DFT results

- monoclinic C₁₆H₁₄BN₆Tl (No. 4): r²SCAN+rVV10 field gradient Vzz (Tl) -17.3 ×10²¹ V/m², field gradient's asymmetry (Tl) 0.39, field gradient Vzz (B) -1.61 ×10²¹ V/m², field gradient's asymmetry (B) 0.68, quadrupole coupling size (B) 1.58 MHz, highest NQR line (B) 0.849 MHz
- V2Pd8Pt (C2/m): r²SCAN volume 14.7 Å³/atom